Computed values

1. 6R-TaS2 [R3m], V substituting for Ta (site 2 of 2), 1 in 8: rVV10 unit-cell edge length a 3.371 Å, unit-cell parameter c 35.95 Å, ⟨dNN⟩ (dopant site, 6-fold coordination) 2.453 Å, lattice volume change on a per-atom basis -0.830 %
2. BeZn3Se4 [I-42m], (100) surface, 13.8 Å film: r²SCAN ionization potential 6.22 eV